First-principles data

[DFT-r2SCAN] CaNiAs (P63/mmc): absorption of a small sphere in water (400 to 700 nm) = 31 μm²/μm³, absorption of a small sphere in water (700 to 1350 nm) = 6.3 μm²/μm³
[r²SCAN+rVV10] Ba₃Pd₂Bi₄ (C2/m): absorption of a small sphere in water (400 to 700 nm) = 18 μm²/μm³, absorption of a small sphere in water (700 to 1350 nm) = 5.9 μm²/μm³
[r²SCAN+rVV10] Fr2Te2Se3 (C2/m): absorption of a small sphere in water (400 to 700 nm) = 18 μm²/μm³, absorption of a small sphere in water (700 to 1350 nm) = 3.6 μm²/μm³
[DFT-r2SCAN] GdScZn₄ (P6/mmm): absorption of a small sphere in water (400 to 700 nm) = 24 μm²/μm³, absorption of a small sphere in water (700 to 1350 nm) = 6.0 μm²/μm³